With r2SCAN with HSE06 band edges, we obtain for the Se self-interstitial (Se_i) in CaMgSe2 (R-3m, #166) a PL band width W(300 K) for electron capture by the +1 state of 0.37 eV. Calculations on the (10-10) face of δ-Pd2Al3 (P-3m1, #164) (half a layer of Al termination above PdAl) with r²SCAN yield a surface energy γ of 1.57 J/m². With r2SCAN with HSE06 band edges, we obtain for an As substitutional on C (As_C) in 4H-SiC (P63mc, #186) (2b position, fractional coordinates 1/3, 2/3, 0.44) (remark: further charges may be stable) a (0/+) donor level below the conduction band of 0.05 eV. Measurements on SiC (4H, P63mc) find a defect level below the conduction band of 127 meV (for As, donor, cubic site). With r2SCAN with HSE06 band edges, we obtain for a Ti substitutional on Al (Ti_Al) in Ba3Al2F12 (Pnnm, #58) a ZPL of the conduction-band-to-defect transition (initial charge state +1) of 4.72 eV, a relaxation energy for electron capture in charge state +1 of 1.59 eV, an avg. phonon energy (e⁻ capture at q = +1) of 69 meV, a Huang–Rhys factor (lower bound) for electron capture in the +1 charge state of 23.0, a classical electron capture barrier ΔEb (initial charge +1) of 1.53 eV and a photoluminescence peak energy for radiative recombination of a conduction-band electron with the defect in charge state +1 of 3.13 eV. Calculations on a random alloy of Zr2Co0.5Ir0.5 (I4/mcm, #140) with r²SCAN yield a mean nearest-neighbor Zr–Co bond distance of 2.75 Å, a mean nearest-neighbor Zr–Ir bond distance of 2.79 Å, a ⟨dNN(Co–Co)⟩ of 2.76 Å, a mean nearest-neighbor Co–Ir bond distance of 2.83 Å and a ⟨dNN(Ir–Ir)⟩ of 2.91 Å. Calculations on a neutral vacant N site (Va_N) in Ti4CN3 (Pm-3m, #221) (N-rich limit) with r²SCAN yield a defect formation enthalpy ΔHf of 3.11 eV. With r²SCAN, we obtain for the (101) surface of MnCu3 (I4/mmm) (ending in half a plane of Cu over Cu and Mn) a scalar surface stress ½ Tr f (positive if tensile) of 0.7 N/m. Calculations on a vacant Bi site (Va_Bi) in ErBi2O4Cl (P4/mmm, #123) with r2SCAN with HSE06 band edges (remark: further charges may be stable) yield an unpaired electron count at charge +3 of 0.00, an unpaired electron count at charge +2 of 1, an unpaired electron count at charge +1 of 2, an unpaired electron count at charge -2 of 1 and an unpaired electron count at charge -3 of 0.00.